First-principles data

PBE predicts that P at the As position (PAs) (site 1 of 2) in orthorhombic ordered Cu2Sb0.25As0.75 [Amm2] (1 of 6 replaced) has a substitutional energy of 0.04 eV.
PBEsol gives Ti at the Sc position (TiSc) in rhombohedral ScIn3O6 (scandium indium oxide) [R3] (1 of 4 replaced) a substitutional energy of 1.63 eV.
PW91 gives In substituting for Si (site 1 of 2) in Sn2GeSi3N8 [C2] (1 in 6) (remark: doubtful: it includes the strain energy of another functional's geometry) a substitutional energy of 4.25 eV.
PBEsol gives Zn at the In position (ZnIn) (site 3 of 4) in monoclinic ordered In0.8Ga0.2As0.4Sb0.6 [Cm] (1 of 12 replaced) a substitutional energy of 0.28 eV.
LDA predicts that Ge at the Sb position (GeSb) (site 3 of 5) in triclinic Al3AsGa3Sb5 [P1] (1 of 10 replaced) (remark: doubtful) has a substitutional energy of 0.61 eV.
PBEsol predicts that Cl substituting for O (site 2 of 3) in HfTi3O8 [C222] (1 in 24) has a substitutional energy of 3.10 eV.
PBE predicts that Cd at the Al position (CdAl) (site 1 of 2) in rhombohedral ScInAl2O6 (scandium indium aluminum oxide) [R3] (1 of 8 replaced) has a substitutional energy of 7.12 eV.
PBE predicts that Pd at the Zr position (PdZr) (site 1 of 2) in orthorhombic ordered Hf0.25Zr0.75O2 [Immm] (1 of 6 replaced) has a substitutional energy of 9.94 eV.
vdW-DF-cx predicts that As at the O position (AsO) (site 1 of 3) in orthorhombic WIr3O8 (tungsten iridium oxide) [Cmmm] (1 of 16 replaced) has a substitutional energy of 4.04 eV.
r2SCAN gives Ga at the Cd position (GaCd) in rhombohedral ordered Zn0.5Cd0.5Ge0.5Si0.5O3 [R3] (1 of 4 replaced) a substitutional energy of 0.97 eV.
PBE gives W at the vanadium position (W(V)) in hexagonal Ti3V2Ge3 (titanium vanadium germanide) [P6_3/mcm] (1 of 8 replaced) a substitutional energy of 0.82 eV.
LDA predicts that P at the N position (PN) in tetragonal CaN2 (calcium nitride) [I4/mmm] (1 of 16 replaced) (remark: doubtful: it includes the strain energy of another functional's geometry) has a substitutional energy of 1.46 eV.
PBE predicts that Ge substituting for Si in B20 CoSi [P213] (1 in 16) (remark: doubtful: it includes the strain energy of another functional's geometry) has a substitutional energy of 1.12 eV.
PBEsol gives Mg at the Li position (MgLi) (site 2 of 2) in rhombohedral ordered LiTa0.5Nb0.5O3 [R3] (1 of 8 replaced) a substitutional energy of 0.06 eV.
PBEsol predicts that La at the Sr position (LaSr) in tetragonal SrF2 (strontium fluoride) [I4/mmm] ((001)-oriented, in-plane biaxial strain of -2.25%, 1 of 8 sites doped) has a substitutional energy of 2.03 eV.
PBE gives S substituting for Cl in Mg2PCl [R3m] (1 in 7) a substitutional energy of 0.14 eV.